{"formula": "C22H18O8", "sg": "P-1, triclinic", "xc": "r2SCAN+rVV10", "CBM effective mass [mₑ]": 4.40}
{"formula": "RbCoZnH6", "sg": "P312, trigonal", "xc": "r²SCAN", "CBM effective mass [mₑ]": 1.60}